{"formula": "the aqueous cleavage of the B-O bond of B(OH)2-OSi(OH)3 (a cluster model of borosilicate glass) by H3PO4", "case": "1 further explicit water, etchant at 1 mol/L, associative path", "xc": "PBE0-D3(BJ)/SMD//B3LYP-D4", "remark": "this method missed its lab check", "G_rel of the reactant complex (RC) at 25 °C, with the infinitely separated reactants set to zero [kJ/mol]": -0.2, "ΔG_TS1 relative to the sum of the isolated reactants (B–O bond making, T = 25 °C) [kJ/mol]": 37.9, "ΔG(INT) vs. separated reactants (adduct, 25 °C) [kJ/mol]": 32.1, "G_rel of transition state 2 (H transfer and B–O bond rupture, 25 °C, zero at the isolated reactants) [kJ/mol]": 43.6, "ΔG of the product complex vs. separated reactants (25 °C) [kJ/mol]": 14.2}
{"formula": "formation of SiCl2SiCl3* and Cl* from Si2Cl6* on the Co/Si-terminated CoSi(100) slab with Co preadsorbed at an areal density of 20.5 nm⁻²", "case": "1.17 nm² cell", "xc": "harmonic transition-state theory on r2SCAN+rVV10//rev-vdW-DF2", "remark": "the same calculation in rev-vdW-DF2 missed its lab check on clean surfaces' barriers; the energy of spin polarization is rev-vdW-DF2's; the slab's lower magnetic state isn't used; may be too fast, as any rise to the separated fragments isn't counted; further bonds break past the saddle", "log10 of the reactive sticking coefficient at 300 °C": 0.0}
{"formula": "fluorinated m-ZrO2(-111) slab with F coverage of 18.0 nm⁻²", "case": "recoil ejection of ZrF from the surface, kick along the outward normal to the group ZrF as a whole, which has 3 Zr-O and 4 Zr-F bonds to the surface and whose Zr lies 1.80 Å below the highest atom, 1.33 nm² cell at 0 K", "xc": "RPBE on r2SCAN geometries", "remark": "not checked against measurements", "frozen-fragment dissociation energy for loss of neutral ZrF [eV]": 17.54}
{"formula": "polar o-phase ZrO2 (Pca2_1) doped with Mg on 3.12% of cation sites, with 1.56% of the O sites vacant for charge compensation and a further 1.56% vacant uncompensated", "case": "stress-free, one quasi-random Zr31MgO62 cell, single domain, axis 1 the long one and 3 along the polarization as counted from fluorite", "xc": "DFT-LDA", "remark": "not checked against measurements", "elastic stiffness coefficient c11 (Voigt notation) [GPa]": 376, "elastic stiffness coefficient c22 (Voigt notation) [GPa]": 373, "elastic stiffness coefficient c33 (Voigt notation) [GPa]": 362, "elastic stiffness coefficient c23 (Voigt notation) [GPa]": 130, "elastic stiffness coefficient c13 (Voigt notation) [GPa]": 127, "elastic stiffness coefficient c12 (Voigt notation) [GPa]": 158}
{"formula": "aqueous conversion of [Sr(C5H7O2)(OH)(H2O)5] (distorted dodecahedral, singlet, ligand bound by 2 carbonyl O) to [Sr(C5H7O2)(OH)(H2O)7] (capped square antiprismatic, singlet, ligand bound by 1 carbonyl O)", "case": "balanced by liquid water; ligand, in any protonation state: acetylacetonate", "xc": "LC-ωPBE-D3(BJ)/SMD//B3LYP-D4 with no outer waters", "remark": "not checked against measurements", "standard Gibbs free energy change at 25 °C [kJ/mol]": 25.7}
{"formula": "amorphous indium gallium zinc oxide with an atomic ratio of In:Ga:Zn = 5:1:6", "case": "O atom (bonded to 1 In and 3 Zn; 3.98 Å from the defect) at an O vacancy holding one H (charge -1; as H on metal; the missing O was bonded to 4 Zn; nearest metals Zn at 1.8 Å, Zn at 1.9 Å, Zn at 2.1 Å, Zn at 2.1 Å and Ga at 3.5 Å)", "xc": "HSE06 on r2SCAN geometries", "remark": "such values missed their lab check; a learned potential made the glass; it may ionize in a larger cell; metals trap two of the electrons, and in HSE06 such forms are almost never as stable as charge +1; the sign means little, as η is near 1", "¹⁷O quadrupolar coupling constant C_Q [MHz]": 2.52}
{"formula": "a single Mg adatom at a close-packed step of Ta(110)", "xc": "transition-state theory on r2SCAN+rVV10 with PBEsol's prefactor", "remark": "this method missed its lab check on barriers; the slab's magnetism may be an artefact", "hopping rate per path for step descent at 25 °C [s⁻¹]": 230, "hopping rate per path for step descent at 100 °C [s⁻¹]": 25000, "hopping rate per path for step descent at 250 °C [s⁻¹]": 5e+06, "hopping rate per path for step descent at 400 °C [s⁻¹]": 9.4e+07}
{"formula": "diamond cubic silicon", "case": "defect pair of a gold substitutional and a tellurium substitutional (Au_Si–Te_Si), charge 0, spin 1/2, about Cs symmetry, nucleus: Si with 4 Si at 2.34 to 2.36 Å, 5.77 Å from the atom with the most spin, mean of 2 alike", "xc": "hybrid DFT (HSE06)", "remark": "the isotropic part lacks core polarization", "isotropic hyperfine constant a(²⁹Si) [MHz]": -10.6, "axial component b of the ²⁹Si hyperfine tensor (A∥ = a + 2b) [MHz]": -2.02}
{"formula": "wurtzite zinc oxide", "case": "ruthenium substitutional on zinc (Ru_Zn), charge 0, spin 2, about Cs symmetry, nucleus: O with 4 Zn at 1.96 to 1.98 Å, 5.0 Å from the atom with the most spin, mean of 4 alike", "xc": "DD-PBE0 on HSE06 geometries", "isotropic part of the ¹⁷O hyperfine tensor [MHz]": -0.81, "¹⁷O dipolar hyperfine coupling T (A∥ = a_iso + 2T) [MHz]": -0.16, "spin-up minus spin-down electron count in the atom's Voronoi cell [electrons]": 0.003}
{"formula": "bare β-Si3N4(0001)", "case": "C atom (bonded to O and Mo; C-O 1.13 Å, C-Mo 2.14 Å) of intact adsorbed Mo(CO)6, coverage 0.67 per nm²", "xc": "r2SCAN ΔSCF on r2SCAN+rVV10 geometries", "remark": "not checked against measurements; the surface is metastable, as it has a lower form; at best metastable, as a reacted form is lower; less sure, as electrons probably drifted into a level that the hole pulls down", "core-electron binding-energy shift of C 1s relative to C bonded to O and Mo in molybdenum hexacarbonyl vapour [eV]": -0.21, "final-state (screening) part of the C 1s shift (relative to C bonded to O and Mo in gaseous hexacarbonylmolybdenum) [eV]": -0.96}
{"formula": "aqueous redox couple [TiF(OH)4]⁻/[TiF(OH)3(H2O)2]⁻, written as [TiF(OH)4]⁻ + H2O + H⁺ + e⁻ ⇌ [TiF(OH)3(H2O)2]⁻", "xc": "PBE0-D3(BJ)/SMD//B3LYP-D4 with no outer waters", "remark": "the same calculation in ωB97M-V/SMD missed its lab check; the method's mean absolute error on like measurements is 0.38 V", "standard reduction potential vs. SHE [V]": -0.77}
{"formula": "Si0.5Ge0.5 (100) (2x1, H termination, 1 H/dimer atom)", "case": "reaction Si-H* + AlCl3 → Si-AlCl2* + HCl (ligand exchange on a hydrogen-ended surface), 1.22 nm² cell", "xc": "ωB97M-V//r2SCAN+rVV10", "remark": "not checked against measurements; one random arrangement of the alloy", "precursor-state adsorption energy before reaction (negative = bound) [eV]": -0.83, "reaction energy with both reactants and products at infinite separation [eV]": 0.96, "reaction energy from separated reactants to adsorbed products, before desorption [eV]": 0.58, "desorption energy E_des (gaseous product) [eV]": 0.38}
{"formula": "supported In_4 cluster on a single layer of MoTe2", "case": "unreacted with the surface", "xc": "rev-vdW-DF2", "remark": "the same calculation in r2SCAN+rVV10 missed its lab check", "heaped or upright form energy, taken relative to the flat-lying form [eV]": 0.59}
{"formula": "non-crystalline AlN", "case": "reaction Al-N + H2S → Al-SH + H-N of one molecule with one Al-N bond, at one 1.87 Å bond picked as typical, with the attacked Al bonded to 4 N, and the leaving N to 3 Al at angles of 110° and 114° to the bond", "xc": "rev-vdW-DF2 on r2SCAN+rVV10 geometries", "remark": "the same calculation in r2SCAN+rVV10 missed its lab check on reaction energies; a learned potential made the glass; other bonds change too; the search is unsure in glasses with a metal; the molecule falls apart with no barrier; the attacked bond doesn't fully break", "overall reaction energy from the free gas molecule and guest-free glass to the product (negative if downhill) [eV]": 3.49}
{"formula": "a single Os adatom on Ru(10-10)", "xc": "r2SCAN+rVV10", "remark": "this method missed its lab check on barriers; functionals disagree on its spin; the slab's magnetism may be an artefact", "adatom migration barrier for hopping in the most favorable direction [eV]": 0.626, "hopping barrier in the direction with the second-lowest diffusion barrier [eV]": 1.362}
{"formula": "Te at the P site of monolayer black phosphorus (free-standing)", "xc": "dielectric-dependent range-separated hybrid r2SCAN", "remark": "depends on the cell's size; such values missed their lab check", "charge-state transition level (-/0) referenced to the VBM [eV]": 1.83, "charge-state transition level (-/0) under the CBM [eV]": 0.32, "(0/-1) charge transition level relative to the vacuum level [eV]": -3.93}
{"formula": "gas-phase dipolar dissociation e⁻ + Cr(CO)4(N2) → Cr(CO)3(N2)⁻ + CO⁺ + e⁻", "xc": "r2SCAN-D4//ωB97X-D3(BJ)", "remark": "not checked against measurements; the double hybrid and the other functionals disagree", "0 K thermochemical threshold energy [eV]": 13.72}
{"formula": "substitutional Ti on Al sites at the RuAl(110)/TiN(111) interface (N-terminated TiN)", "case": "one solute atom per 1.64 nm², matched at 13:21 surface cells, rotated by 11.3°, TiN strained by 1.7% and -1.2%", "xc": "RPBE", "remark": "not checked against measurements; an idealized interface, with no sites tried inside the TiN", "min E_seg vs. substitutional solute in bulk RuAl (E_seg < 0: segregation favored) [eV]": -0.76}
{"formula": "the reaction SiH3N(CH3)2* → N(CH3)2* + SiH3* on Si-terminated Mo3Si(110) precovered with 8.9 Cl per nm²", "case": "1.35 nm² cell", "xc": "harmonic transition-state theory on r2SCAN+rVV10//rev-vdW-DF2", "remark": "the same calculation in rev-vdW-DF2 missed its lab check on clean surfaces' barriers; the surface itself rearranges; the layer rearranges into a higher form than its reference, and a lower one may exist; may be too fast, as any rise to the separated fragments isn't counted", "log10 k_fwd (s⁻¹) at 200 °C": -25.0, "log10 k_fwd (s⁻¹) at 300 °C": -18.9, "log10 k_fwd (s⁻¹) at 400 °C": -14.7, "log10 of the reactive sticking coefficient at 300 °C, neglecting site blocking by the layer": -30.9}
{"formula": "alpha-alumina", "sg": "R-3c", "case": "defect pair of a carbon substitutional on oxygen and a gallium substitutional on aluminum (C_O–Ga_Al), charge +1, spin 1/2, about C1 symmetry, nucleus: C with 1 O at 1.52 Å, 2 Al at 1.94 to 2.04 Å and 1 Ga at 2.01 Å, part of the defect and with the most spin", "xc": "DD-PBE0 on HSE06 geometries", "remark": "this charge is never the stable one", "¹³C Fermi contact term a [MHz]": 66.6, "axial component b of the carbon-13 hyperfine tensor (A∥ = a + 2b) [MHz]": 69.2, "spin-up minus spin-down electron count in the atom's Voronoi cell [electrons]": 0.675}
{"formula": "excess W atom in a SiC:H dielectric with 42% H", "case": "charge +2, mean over cells' lowest sites", "xc": "DFT (r2SCAN)", "remark": "the glass is a bond-switching model", "spin moment of the whole cell (N↑ − N↓) [μ_B]": 0.0}
{"formula": "4H-silicon carbide", "case": "defect pair of a silicon-on-carbon antisite and a vanadium substitutional on silicon, 4H polytype, charge 0, spin 1/2, on the quasi-cubic site of C and the quasi-cubic site of Si, about C1 symmetry, nucleus: V with 4 C at 1.90 to 2.40 Å and 2 Si at 2.28 to 2.61 Å, part of the defect and with the most spin", "xc": "hybrid DFT (HSE06)", "remark": "transition-metal guests' couplings missed their lab check; the orbital term is left out, and may be large", "⁵¹V principal hyperfine parameter Aii closest to zero [MHz]": 25.1, "A(⁵¹V) principal value (second largest in magnitude) [MHz]": 31.0, "⁵¹V principal hyperfine parameter Aii of greatest magnitude [MHz]": -225, "core-polarization contribution to the isotropic ⁵¹V hyperfine coupling constant [MHz]": -232}
{"formula": "non-crystalline Al3O3N", "case": "reaction Al-O + NH3 → Al-NH2 + H-O of one molecule with one Al-O bond, at one 1.77 Å bond picked as typical, with the attacked Al bonded to 3 O and 1 N, and the leaving O to 3 Al at angles of 112° and 114° to the bond", "xc": "r2SCAN+rVV10", "remark": "this method missed its lab check on reaction energies; a learned potential made the glass; other bonds change too; the search is unsure in glasses with a metal; the attacked bond doesn't fully break", "overall reaction energy from the free gas molecule and guest-free glass to the product (negative if downhill) [eV]": 2.15}
{"formula": "Co_i in amorphous ZnSnO3", "case": "charge +3, Fermi level at mid-gap, mean over cells' lowest sites", "xc": "DFT (r2SCAN)", "remark": "not checked against measurements; a learned potential made the glass", "E_sol vs. bulk Co [eV]": -1.61, "E_sol (ref. free Co atom) [eV]": -6.23}
{"formula": "amorphous In-Zn oxide (In:Zn = 1:3)", "case": "O atom (neighbours Zn at 1.95 Å (which has 4 O), In at 2.09 Å (5 O), In at 2.16 Å (6 O), In at 2.32 Å (6 O)), defect-free, quenched sample 7, 1 eV broadening, energy scale calibrated to ZnO's measured peak", "xc": "LAK with a full core hole on r2SCAN geometries", "remark": "not checked against measurements; a learned potential made the glass", "O K-edge XANES peak height (absolute cross section, peak 1 of 3) [Mb]": 0.79, "maximum cross-section σ_max of O K-edge absorption peak 2 of 3 [Mb]": 0.70, "photoabsorption cross-section σ at the 3rd of 3 O K-edge peaks [Mb]": 0.80}
{"formula": "P42/nmc ZrO2 containing 3.12 cation% Y, 3.12 cation% Gd and compensating vacancies on 1.56% of O sites", "case": "stress-free, one quasi-random Zr30YGdO63 cell", "xc": "r2SCAN+rVV10", "remark": "this method missed its lab check", "energy relative to the polar orthorhombic Pca2_1 phase [meV per formula unit]": -2.0}
{"formula": "amorphous indium gallium zinc oxide with an atomic ratio of In:Ga:Zn = 3:1:1", "case": "O atom (bonded to 2 In and 1 Ga; 3.12 Å from the defect) at an O vacancy (charge +2; the missing O was bonded to 2 In and 1 Ga; nearest metals Ga at 1.8 Å, In at 2.0 Å, In at 2.5 Å, In at 3.4 Å and Zn at 3.5 Å)", "xc": "DFT (r2SCAN)", "remark": "such values missed their lab check; a learned potential made the glass; includes a lasting rearrangement of the glass", "¹⁷O quadrupolar coupling constant C_Q [MHz]": 6.13, "electric-field-gradient (EFG) asymmetry η": 0.21}
{"formula": "gaseous GeEt4", "case": "name: tetraethylgermane", "xc": "binary-encounter-Bethe (BEB) theory on G0W0 levels//ωB97X-D3(BJ)", "remark": "not checked against measurements", "electron collisional ionisation rate coefficient in a Maxwellian plasma with kT_e = 2 eV [m³/s]": 6.7e-16, "electron collisional ionisation rate coefficient in a Maxwellian plasma with kT_e = 3 eV [m³/s]": 5.7e-15, "electron collisional ionisation rate coefficient in a Maxwellian plasma with kT_e = 5 eV [m³/s]": 3.8e-14, "electron collisional ionisation rate coefficient in a Maxwellian plasma with kT_e = 10 eV [m³/s]": 2e-13}
{"formula": "Mn_Ni substitutional defect at the (111) twin boundary in MnP-type NiSi", "case": "one solute atom per 1.14 nm²", "xc": "RPBE", "remark": "not checked against measurements; the cut leaves faces that lie above the crystal's plain ones", "change in ideal work of separation per segregant atom, Rice-Wang thermodynamic model, segregant remaining at its as-fractured site (negative if embrittling) [eV]": 0.30}
{"formula": "Sb in place of one Si atom 5.0 Å below the Si/Ti-terminated TiSi(210) surface", "case": "axes b < c < a", "xc": "r2SCAN+rVV10 on rescaled rev-vdW-DF2 geometries", "remark": "the same calculation in rev-vdW-DF2 missed its lab check on pure metals", "substitution energy of Sb for Si (Sb referenced to gas-phase SbH3 minus 3/2 H2, Si to solid Si) [eV]": 0.54}
{"formula": "transition state in the aqueous cleavage of the Ge-H bond of GeH(SiH3)2-H (a cluster model of SiGe) by water (helped by NH3)", "case": "3 further explicit waters, etchant at 1 mol/L, direct path with no adduct; at this point: Ge-O forms, Ge-H breaks and H transfer", "xc": "B3LYP-D4/C-PCM", "length of the Ge–H bond to the leaving group [angstrom]": 2.062, "magnitude of the imaginary vibrational frequency [cm-1]": 1297, "internuclear distance of the nascent Ge–O bond [angstrom]": 1.967, "angle between the incoming and leaving groups at the reaction center [deg]": 175}
{"formula": "Si-site Ta at the coincidence heterointerface of CoSi2(111) (Si termination) with TaN(0001) (WC prototype, N termination)", "case": "substituting on the most open Si site, one solute atom per 0.86 nm², matched at 7:12 surface cells, rotated by 10.9°, TaN strained by -2.2% and -2.2%", "xc": "DFT (r2SCAN)", "remark": "not checked against measurements; an idealized interface, with no sites tried inside the TaN; a lower structure may exist; the clean interface may be only metastable", "segregation energy relative to a substitutional site in bulk CoSi2 (negative = favorable segregation) [eV]": -0.34}